Simulation summary

crystal, symmetry, system, functional, 50% thermal conductivity accumulation frequency [1/cm], 90% thermal conductivity accumulation frequency [1/cm]
BaDyFe₄O₇, #1, at a temperature of 300 K, r2SCAN+U, 44, 195
6H-Ba₃NiRu₂O₉, -, at a temperature of 600 K, r2SCAN+U, 59, 200
B20 PdAl, -, at a temperature of 300 K, DFT (r2SCAN), 67, 108
In₂Se₅, #87, at a temperature of 300 K, r2SCAN+rVV10, 33, 80
SrCaO₂, #123, at a temperature of 300 K, DFT (r2SCAN), 77, 223
hexagonal ditantalum nitride, #162, at a temperature of 600 K, DFT (r2SCAN), 103, 166
Al₂TeS₂, #109, at a temperature of 300 K, r2SCAN+rVV10, 32, 170
La2OSeF2, P63/m, at 300 K, DFT (r2SCAN), 54, 128
SrGa₂P₂, #194, at a temperature of 600 K, DFT (r2SCAN), 72, 138
Tl₂Au₄S₃, #59, at a temperature of 300 K, DFT (r2SCAN), 23, 105
Ca₃BN₃, #123, at a temperature of 300 K, DFT (r2SCAN), 113, 261
SrCa₃Ge₂, #26, at a temperature of 300 K, DFT (r2SCAN), 44, 122
Cu₂InGaTe₂Se₂, #5, at a temperature of 300 K, r2SCAN+rVV10, 31, 68
Na₂Te₂O₇, #74, at a temperature of 300 K, DFT (r2SCAN), 65, 274
SrCrF4, I4/mcm, at 300 K, r2SCAN+U, 50, 155
FeV₂O₆, #12, at a temperature of 600 K, r2SCAN+U, 116, 671